{"formula": "[Cu(NO3)2(H2O)2]⁻(aq)", "case": "tetrahedral, singlet, ligand bound by 2 O; ligand, in any protonation state: nitrate", "xc": "ωB97M-V/SMD//B3LYP-D4 with no outer waters", "Cu–O(ligand) Wiberg bond index": 0.12, "Cu–OH₂ bond order (Wiberg)": 0.10}